Within PBEsol, W₂MoPd [#129] (remark: doubtful: the average over energy may be far from the value at the Fermi level itself, and can even change the other way) is found to have a density of states within about 0.4 eV of the Fermi level of 0.736 states/eV per atom.

Within r2SCAN, W at the Zr position (W_Zr) in Ca₄Zr₃TaN₈ [#166] (1 out of 6) is found to have a density of states within about 0.4 eV of the Fermi level of 0.205 states/eV per atom.

Au at the Ir position (Au_Ir) in L12 TaIr₃ [#221] (1 out of 24) was studied in PBEsol, where its density of states within about 0.4 eV of the Fermi level equals 0.386 states/eV per atom.

Within SOGGA, Ti₂PdZn [#216] is found to have a density of states within about 0.4 eV of the Fermi level of 0.896 states/eV per atom, a spin polarisation near the Fermi level of 70.06 % and a largest spin moment on one atom of 1.014 μB.

Fe at the W position (Fe_W) in ZrNbW₄ [#216] (1 out of 16) was studied in PBEsol, where its density of states within about 0.4 eV of the Fermi level equals 0.745 states/eV per atom.

InAl₅P₃As₃ [#156] was studied in PBEsol, where its density of states within about 0.4 eV of the Fermi level equals 0.257 states/eV per atom.

Hf₂MoPt [#225] was studied in PBEsol, where its density of states within about 0.4 eV of the Fermi level equals 0.412 states/eV per atom.

W at the Mo position (W_Mo) (next to 3 C and 3 N) in Mo₃RuC₂N₂ [#164] (1 out of 12) was studied in HSE06 (remark: doubtful: the cells may differ in a second way, such as a distortion that only some of them made, so their differences needn't come from the stated change), where its density of states within about 0.4 eV of the Fermi level equals 0.328 states/eV per atom.

Zr₆FeSb₂ [#189] was studied in LDA, where its density of states within about 0.4 eV of the Fermi level equals 0.988 states/eV per atom.

A neutral Zr-site vacancy (V_Zr) (site 1 of 2) in HfZr₂PtTe₈ [#156] (36 atoms/cell) was studied in optB88-vdW, where its density of states within about 0.4 eV of the Fermi level equals 0.414 states/eV per atom.

Within r2SCAN, IrCoZn₆ [#25] is found to have a density of states within about 0.4 eV of the Fermi level of 0.410 states/eV per atom.

Pb at the Al position (Pb_Al) in Ti₂AlC MAX phase (12.5% Pb doping) was studied in PBEsol, where its density of states within about 0.4 eV of the Fermi level equals 0.366 states/eV per atom.

ScCoCuSn [#216] was studied in HSE06, where its density of states within about 0.4 eV of the Fermi level equals 0.545 states/eV per atom.

Within r2SCAN+rVV10, Zn substituting for Au (8-fold site) in Sr3Au9Ag2 [C2/m] (1 in 18) is found to have a density of states within about 0.4 eV of the Fermi level of 0.277 states/eV per atom.

Within PBEsol, a neutral Ti-site vacancy (V_Ti) (next to 3 N) in Ti₃GaCN [#164] (48 atoms/cell) is found to have a density of states within about 0.4 eV of the Fermi level of 0.370 states/eV per atom.

A neutral La-site vacancy (V_La) (15-fold site) in La₃Cu₃Al [#11] (28 atoms/cell) was studied in OFR2, where its density of states within about 0.4 eV of the Fermi level equals 0.917 states/eV per atom.